According to DFT (PBE), CdRbF3 [Pm-3m, No. 221] (-2.25% biaxial strain in (110), no Poisson relaxation) has a total (electronic + ionic) dielectric constant of 14. According to DFT-LDA, ordered Mg0.5Cd0.25Zn0.25O [P3m1, No. 156] (remark: doubtful) has a total (electronic + ionic) dielectric constant of 8.